DFT results

K2ZrF6 (C2/c), (010) surface, 11.4 Å film
functional: TM
remark: doubtful: it includes the strain energy of another functional's geometry
surface energy σ: 0.37 J m⁻²

tetragonal Pd$_{4}$Te (P$\bar{4}$2$_{1}$c, tetragonal), (110) facet, 11.4 Å thick
functional: r2SCAN+SOC
remark: doubtful: it includes the strain energy of another functional's geometry
surface energy σ: 0.93 J m⁻²

monoclinic NbAlO$_{4}$, (110) facet, 3.6 Å thick
functional: hybrid DFT (HSE06)
surface energy σ: 0.77 J m⁻²

orthorhombic Bi$_{2}$MgSr$_{2}$ (Cmc2$_{1}$, orthorhombic), (110) facet, 9.4 Å thick
functional: PET-MAD-S 1.6 (machine-learned potential)
surface energy σ: 0.78 J m⁻²

monoclinic Ag$_{2}$Au$_{5}$ (C2/c, monoclinic), (110) facet, 9.3 Å thick
functional: MACE-MPA-0 (machine-learned potential)
surface energy σ: 0.78 J m⁻²

monoclinic AgYS$_{2}$ (C2, monoclinic), (100) facet, 6.6 Å thick
functional: DFT (r2SCAN)
surface energy σ: 0.57 J m⁻²

tetragonal ZnLa$_{8}$ (I4/mmm, tetragonal), (110) facet, 15.1 Å thick
functional: vdW-DF
remark: doubtful: it includes the strain energy of another functional's geometry
surface energy σ: 1.02 J m⁻²

orthorhombic BiF$_{2}$Cl (Cmcm, orthorhombic), (001) facet, 14.3 Å thick
functional: DFT (PBEsol)
surface energy σ: 0.29 J m⁻²